Computed values

Cs$_{3}$AcF$_{7}$ in Cm, No. 8 by DFT-r2SCAN → field gradient Vzz (Ac) 26.8 ×10²¹ V/m², field gradient's asymmetry (Ac) 0.65
LiBa$_{2}$GaO$_{4}$ in P2$_{1}$/m, No. 11 by r2SCAN shifted to the HSE06 gap → refractive index at 589 nm (along b) 1.85, refractive index at 589 nm (at 37° from a) 1.90, refractive index at 589 nm (at 18° from c) 1.92
TlBa2SbS5 in Cmc21 by r2SCAN+rVV10 → energy of formation -1.31 eV per atom
NdBrF$_{2}$ in R-3m, No. 166 by r2SCAN+rVV10 → hole mass (in the ab plane) 1.9 m_e